DFT results

* ordered GaP0.5As0.5 [Pmc21, #26], aluminum on the gallium site (Al_Ga) (site 4 of 4), 6.25% Al-doped: evGW@r²SCAN (remark: doubtful: differences from other cells or methods may come from unequal k-meshes, smearings or other settings) calculated widest gap near the Fermi level 1.676 eV, calculated gap between filled and empty levels 1.676 eV; vs lab value: undoped GaP0.5As0.5 (alloy, F-43m): band gap = 2.05 eV
* ordered In0.125Ga0.625Al0.25N [P-42m, #111], tin on the gallium site (Sn_Ga) (site 1 of 2), 1 in every 10 substituted: HSE06 calculated widest gap near the Fermi level 2.524 eV, calculated gap between filled and empty levels 0.000 eV
* KMgAuSe2 [P2/c], neutral O interstitial, 30-atom cell: mBJ calculated widest gap near the Fermi level 2.893 eV, calculated gap between filled and empty levels 2.893 eV
* InGa6P7 [R3m, #160], lead on the gallium site (Pb_Ga) (site 1 of 6), 1 in every 18 substituted: r²SCAN calculated widest gap near the Fermi level 0.720 eV, calculated gap between filled and empty levels 0.000 eV
* In2GaAs3 [Pm, #6], carbon on the arsenic site (C_As) (site 3 of 6), 1 in every 12 substituted: HSE06 calculated widest gap near the Fermi level 0.444 eV, calculated gap between filled and empty levels 0.000 eV
* KLiCd3O4 [Cm, #8], nitrogen on the oxygen site (N_O) (site 1 of 4), 1 in every 12 substituted: HSE06 calculated widest gap near the Fermi level 1.692 eV, calculated gap between filled and empty levels 1.692 eV, net spin moment of the cell 1 μB, largest spin moment on one atom 0.763 μB
* Be2Cd5GaSe8 [P1, #1], near pair: r²SCAN calculated widest gap near the Fermi level 1.085 eV, calculated gap between filled and empty levels 1.085 eV
* RbLiO [Pnma], S substituting for O, 1 in 8: HSE06 calculated widest gap near the Fermi level 3.650 eV, calculated gap between filled and empty levels 3.650 eV
* CaVO2 [C2/m]: HISS calculated widest gap near the Fermi level 4.030 eV, calculated gap between filled and empty levels 4.030 eV, largest spin moment on one atom 2.435 μB
* ZrSn3SSe7 [P1, #1], neutral sulfur antisite on the selenium site (S_Se) (site 1 of 7), 24 atoms per supercell: evGW0@r²SCAN (remark: doubtful) calculated widest gap near the Fermi level 0.571 eV, calculated gap between filled and empty levels 0.571 eV
* CsHSe [R3m, #160]: WC calculated widest gap near the Fermi level 2.615 eV, calculated gap between filled and empty levels 2.615 eV
* ScCuOS [R-3m, #166]: M06 calculated widest gap near the Fermi level 3.073 eV, calculated gap between filled and empty levels 3.073 eV
* scheelite-type barium tungsten oxide, indium on the tungsten site (In_W), 1 in every 8 substituted: HSE06 calculated widest gap near the Fermi level 3.652 eV, calculated gap between filled and empty levels 0.391 eV, net spin moment of the cell 3 μB, largest spin moment on one atom 0.670 μB
* KMnSbI6 [P312, #149]: LDA calculated widest gap near the Fermi level 1.778 eV, calculated gap between filled and empty levels 1.778 eV
* GaAl6As7 [I-4m2, #119], neutral vacancy on the arsenic sublattice (V_As) (site 1 of 4), 28 atoms per supercell: r²SCAN calculated widest gap near the Fermi level 0.429 eV, calculated gap between filled and empty levels 0.000 eV
* Sr3Fe3Si2SbO14 [P321, #150], manganese on the iron site (Mn_Fe), 1 in every 6 substituted: sX-LDA (remark: not the ground state) calculated widest gap near the Fermi level 3.331 eV, calculated gap between filled and empty levels 3.331 eV, net spin moment of the cell 29 μB, largest spin moment on one atom 4.497 μB